DFT results

When Mn4ScSi2 (space group #65) is calculated with r2SCAN, the largest sphere-integrated spin magnetic moment is 3.31 μB. When HfZnBa2Te5 (space group #36) is calculated with r2SCAN+rVV10 shifted to the HSE06 gap, the n_∞ is 2.94, the high-frequency relative permittivity is 8.64, the real refractive index (589 nm) is 3.47, the Δn (long-wavelength limit) is 0.250, the birefringence at a wavelength of 589 nm is 0.333 and the direct-transition absorption onset at α = 1 × 10⁴ cm⁻¹ is 1.10 eV.